Computed values

TPSS gives intermetallic NbW (space group #65) a density of states within about 0.2 eV of the Fermi energy of 0.668 states/eV per atom. GGA-PBE predicts that platinum nickel silicide (PtNi2Si6) (space group #139) (at 4.5 GPa) has a density of states within about 0.2 eV of the Fermi energy of 0.281 states/eV per atom. rVV10 gives GeN2Zn (space group #187) (on the lattice of ZnSiN2) a density of states within about 0.2 eV of the Fermi energy of 0.341 states/eV per atom and a mean carrier speed at the Fermi energy of 3.447 10⁵ m/s. rev-vdW-DF2 predicts that C2PbSi2Sn (space group #156) has a density of states within about 0.2 eV of the Fermi energy of 0.294 states/eV per atom. GGA-PBEsol gives Si5C3 (space group Cm) (+2.25% shear strain between [001] and [010]) a density of states within about 0.2 eV of the Fermi energy of 0.109 states/eV per atom, a strain energy of 2.218 meV per atom and a shear stress τ of 2.576 GPa. WC gives intermetallic TiWNi2 (space group #123) a density of states within about 0.2 eV of the Fermi energy of 0.964 states/eV per atom and a mean carrier speed at the Fermi energy of 2.916 10⁵ m/s. LAK predicts that intermetallic BaBi2 (space group #191) (remark: doubtful) has a density of states within about 0.2 eV of the Fermi energy of 0.659 states/eV per atom and a mean carrier speed at the Fermi energy of 5.603 10⁵ m/s. PW91 predicts that C2Ge2Si3Sn (space group #8) (+2% uniaxial strain along [001]) has a density of states within about 0.2 eV of the Fermi energy of 0.118 states/eV per atom. r2SCAN+rVV10 gives hafnium titanium vanadium silicide (HfTiV2Si4) (space group #6) (+4.5% shear strain between [100] and [010]) a density of states within about 0.2 eV of the Fermi energy of 0.575 states/eV per atom. r²SCAN predicts that L10 PtZn has a density of states within about 0.2 eV of the Fermi energy of 0.213 states/eV per atom and a mean carrier speed at the Fermi energy of 11.69 10⁵ m/s. LDA predicts that cobalt phosphide (Co2P) (space group #225) has a density of states within about 0.2 eV of the Fermi energy of 0.511 states/eV per atom, a mean carrier speed at the Fermi energy of 4.972 10⁵ m/s, a Voigt–Reuss–Hill shear modulus of 123.8 GPa, an E_Hill of 321.4 GPa, an elastic modulus C11 of 490.0 GPa and an elastic modulus C12 of 153.0 GPa. LDA predicts that intermetallic NiAl (space group #198) (on the lattice of NiSi) has a density of states within about 0.2 eV of the Fermi energy of 0.283 states/eV per atom.